Simulation summary

Pb3HgSeTe3 (space group Amm2)
functional: SCAN
calculated bandgap: 0.4 eV